We ran r2SCAN+U on CsCeIn2Br6 [R3, #146] and found that its valence-band effective DOS at room temperature is 7e+20 cm⁻³, its energy offset ΔE to the next same-spin valence band is 0.01 eV and its depth of the opposite-spin valence-band top below the VBM is 0.00 eV.